Simulation summary

Calculations on Sb4Se4TeS (P2/m) (-1.5% biaxial strain in the (001) plane) with vdW-DF2 (remark: without LO-TO splitting) yield a top optical phonon of 185 cm-1. With GGA-PBEsol, we obtain for thallium hafnium bromide (Tl2HfBr6) (C2/m) (remark: without LO-TO splitting) a top optical phonon of 201 cm-1. With r2SCAN meta-GGA, we obtain for karelianite (vanadium sesquioxide) (-3.6% biaxial strain in the (10-10) plane, other dimensions held) (remark: without LO-TO splitting) a top optical phonon of 656 cm-1. With PET-OMAD-S+D3(BJ) (machine-learned potential), we obtain for Sc4Te3SeS3 (C2) (remark: without LO-TO splitting) a top optical phonon of 356 cm-1.